Simulation summary

Crystal & Case & Method & Remark & Zn 1s binding energy shift without final-state effects, relative to the Zn average in the defect-free film [eV] & Zn 1s BE shift (initial state only, same atom, defective minus pristine) [eV] \\
\hline
amorphous InGaZnO4 of low density (5.53 g/cm³) & Zn atom (bonded to 4 O; to 5 O without the defect; 3.69 Å from the defect) at interstitial H (charge +1; as a hydroxyl; nearest metals Zn at 2.4 Å, In at 2.6 Å, In at 2.7 Å, Ga at 2.9 Å and In at 3.4 Å) & r2SCAN & not checked against measurements; a learned potential made the glass; includes a lasting rearrangement of the glass; without the cell's charged background, about 0.2 eV higher per unit of positive charge; with the core hole its sign may differ & 0.00 & 0.11 \\
amorphous InZnO_x (In/Zn = 1/3) & Zn atom (bonded to 3 O; to 4 O without the defect; 1.50 Å from the defect) at an O vacancy (charge 0; the missing O was bonded to 2 In and 2 Zn; nearest metals Zn at 1.5 Å, In at 1.9 Å, In at 2.4 Å, Zn at 2.6 Å and Zn at 3.0 Å) & r2SCAN & not checked against measurements; a learned potential made the glass; it may ionize in a larger cell; includes a lasting rearrangement of the glass; with the core hole its sign may differ & 0.51 & 0.42 \\